Computed values

Compound & Method & Reaction enthalpy at 298 K [kJ/mol] \\
\hline
gas-phase reaction ZnCl$_{2}$ + (CH$_{3}$)$_{3}$CNH$_{2}$ → Zn((CH$_{3}$)$_{3}$CNH)Cl + HCl & r2SCAN-D4//ωB97X-D3(BJ) & 98.6 \\